Computed values

Crystal	Space group	Method	Result
NaLiPu2Br8	P2/m	r2SCAN+rVV10 shifted to the HSE06 gap	RI (long-wavelength limit) 1.78; optical permittivity ε_opt 3.18; index of refraction n for 589 nm light 1.81; Δn(λ → ∞) 0.074; birefringence Δn at 589 nm 0.081; Abbe value 38
Ca2RhNbO6	P2_1/c	r2SCAN shifted to the HSE06 gap	RI (long-wavelength limit) 2.34; optical permittivity ε_opt 5.47; index of refraction n for 589 nm light 2.46; Δn(λ → ∞) 0.038; birefringence Δn at 589 nm 0.051; photon energy at which the direct absorption coefficient reaches 1 μm⁻¹ 2.87 eV
K2Hf2S5	C2/c	r2SCAN+rVV10 shifted to the HSE06 gap	RI (long-wavelength limit) 2.25; optical permittivity ε_opt 5.06; index of refraction n for 589 nm light 2.39; Δn(λ → ∞) 0.060; birefringence Δn at 589 nm 0.086; Abbe value 11
InRhPuO6	P-31c	r2SCAN shifted to the HSE06 gap	RI (long-wavelength limit) 2.68; optical permittivity ε_opt 7.19; index of refraction n for 589 nm light 3.07; Δn(λ → ∞) 0.538; birefringence Δn at 589 nm 0.786; photon energy at which the direct absorption coefficient reaches 1 μm⁻¹ 1.85 eV
Rb2KNiF6	I4/mmm	r2SCAN+U shifted to the HSE06 gap	RI (long-wavelength limit) 1.50; optical permittivity ε_opt 2.26; index of refraction n for 589 nm light 1.52; Δn(λ → ∞) 0.040; birefringence Δn at 589 nm 0.040; Abbe value 33
LaAg2MnCl8	P-1	r2SCAN+U+rVV10 shifted to the HSE06 gap	RI (long-wavelength limit) 2.05; optical permittivity ε_opt 4.19; index of refraction n for 589 nm light 1.75; Δn(λ → ∞) 0.337; birefringence Δn at 589 nm 0.663; photon energy at which the direct absorption coefficient reaches 1 μm⁻¹ 1.59 eV
Cs2ReClF6	C2/m	r2SCAN shifted to the HSE06 gap	RI (long-wavelength limit) 1.58; optical permittivity ε_opt 2.50; index of refraction n for 589 nm light 1.57; Δn(λ → ∞) 0.045; birefringence Δn at 589 nm 0.062; photon energy at which the direct absorption coefficient reaches 1 μm⁻¹ 1.84 eV
RbNa2AgBr4	Cmcm	r2SCAN+rVV10 shifted to the HSE06 gap	RI (long-wavelength limit) 1.75; optical permittivity ε_opt 3.05; index of refraction n for 589 nm light 1.78; Δn(λ → ∞) 0.011; birefringence Δn at 589 nm 0.013; Abbe value 30
BiMnSe2Cl	C2/m	r2SCAN+rVV10 shifted to the HSE06 gap	RI (long-wavelength limit) 2.97; optical permittivity ε_opt 8.80; index of refraction n for 589 nm light 3.46; Δn(λ → ∞) 0.412; birefringence Δn at 589 nm 0.690; photon energy at which the direct absorption coefficient reaches 1 μm⁻¹ 2.23 eV
CdAl2GeO6	C2/c	r2SCAN shifted to the HSE06 gap	RI (long-wavelength limit) 1.74; optical permittivity ε_opt 3.02; index of refraction n for 589 nm light 1.76; Δn(λ → ∞) 0.071; birefringence Δn at 589 nm 0.072; Abbe value 43
Fr5NbO4F2	Amm2	r2SCAN+rVV10 shifted to the HSE06 gap	RI (long-wavelength limit) 1.73; optical permittivity ε_opt 2.99; index of refraction n for 589 nm light 1.75; Δn(λ → ∞) 0.012; birefringence Δn at 589 nm 0.013; Abbe value 45
La5Rh2O12	C2/m	r2SCAN shifted to the HSE06 gap	RI (long-wavelength limit) 2.76; optical permittivity ε_opt 7.63; index of refraction n for 589 nm light 2.50; Δn(λ → ∞) 0.951; birefringence Δn at 589 nm 1.157; photon energy at which the direct absorption coefficient reaches 1 μm⁻¹ 0.73 eV
Gd2ReO5	P4/n	r2SCAN shifted to the HSE06 gap	RI (long-wavelength limit) 2.37; optical permittivity ε_opt 5.60; index of refraction n for 589 nm light 2.50; Δn(λ → ∞) 0.209; birefringence Δn at 589 nm 0.266; photon energy at which the direct absorption coefficient reaches 1 μm⁻¹ 2.51 eV
Rb3AgCo2Cl8	P-3m1	r2SCAN+U+rVV10 shifted to the HSE06 gap	RI (long-wavelength limit) 1.69; optical permittivity ε_opt 2.85; index of refraction n for 589 nm light 1.72; Δn(λ → ∞) 0.035; birefringence Δn at 589 nm 0.037; Abbe value 34
K3PmSm2Se6	C2/m	r2SCAN+rVV10 shifted to the HSE06 gap	RI (long-wavelength limit) 2.29; optical permittivity ε_opt 5.26; index of refraction n for 589 nm light 2.45; Δn(λ → ∞) 0.137; birefringence Δn at 589 nm 0.191; Abbe value 10
KTeO2Br	P2_1/m	r2SCAN shifted to the HSE06 gap	RI (long-wavelength limit) 1.93; optical permittivity ε_opt 3.73; index of refraction n for 589 nm light 2.00; Δn(λ → ∞) 0.195; birefringence Δn at 589 nm 0.235; Abbe value 17
C10H8Cu2N8	P2_1/c	r2SCAN+rVV10 shifted to the HSE06 gap	RI (long-wavelength limit) 2.13; optical permittivity ε_opt 4.53; index of refraction n for 589 nm light 2.55; Δn(λ → ∞) 0.651; birefringence Δn at 589 nm 0.896; photon energy at which the direct absorption coefficient reaches 1 μm⁻¹ 1.98 eV
Rb2KAgCl4	Cmcm	r2SCAN+rVV10 shifted to the HSE06 gap	RI (long-wavelength limit) 1.62; optical permittivity ε_opt 2.61; index of refraction n for 589 nm light 1.64; Δn(λ → ∞) 0.020; birefringence Δn at 589 nm 0.024; Abbe value 40
Na2(OH)F	P2_1/m	r2SCAN+rVV10 shifted to the HSE06 gap	RI (long-wavelength limit) 1.41; optical permittivity ε_opt 1.98; index of refraction n for 589 nm light 1.41; Δn(λ → ∞) 0.026; birefringence Δn at 589 nm 0.025; Abbe value 67
C15H8O4	P-1	r2SCAN+rVV10 shifted to the HSE06 gap	RI (long-wavelength limit) 1.98; optical permittivity ε_opt 3.92; index of refraction n for 589 nm light 2.14; Δn(λ → ∞) 0.713; birefringence Δn at 589 nm 0.908; photon energy at which the direct absorption coefficient reaches 1 μm⁻¹ 2.53 eV
K3Tl3MgBr8	R-3m	r2SCAN+rVV10 shifted to the HSE06 gap	RI (long-wavelength limit) 1.82; optical permittivity ε_opt 3.32; index of refraction n for 589 nm light 1.87; Δn(λ → ∞) 0.048; birefringence Δn at 589 nm 0.056; Abbe value 23
YAl7N8	Cm	r2SCAN shifted to the HSE06 gap	RI (long-wavelength limit) 2.09; optical permittivity ε_opt 4.36; index of refraction n for 589 nm light 2.13; Δn(λ → ∞) 0.012; birefringence Δn at 589 nm 0.014; Abbe value 35
Rb2Nd2PaS6	C2/m	r2SCAN+rVV10 shifted to the HSE06 gap	RI (long-wavelength limit) 2.12; optical permittivity ε_opt 4.48; index of refraction n for 589 nm light 2.38; Δn(λ → ∞) 0.196; birefringence Δn at 589 nm 0.609; photon energy at which the direct absorption coefficient reaches 1 μm⁻¹ 1.93 eV
KTl2CdCl5	Immm	r2SCAN+rVV10 shifted to the HSE06 gap	RI (long-wavelength limit) 1.87; optical permittivity ε_opt 3.48; index of refraction n for 589 nm light 1.92; Δn(λ → ∞) 0.074; birefringence Δn at 589 nm 0.084; Abbe value 24